{"compound": "Co1 Na4 O4", "space_group": "P1̄, No. 2", "system": "chlorine at the oxygen position (Cl_O) (site 4 of 4), 1/16 substitution", "method": "DFT-PBEsol", "remark": "not the ground state", "substitution energy E_sub [eV]": 0.4}
{"compound": "As1 S6 Sb3", "system": "two-dimensional structure", "method": "TASK", "remark": "doubtful", "ionisation energy [eV]": 5.5}